{"compound": "HfV", "space_group": "Pm-3m", "method": "PBEsol+SOC", "magnetic moment per atom [μB/atom]": 1.17}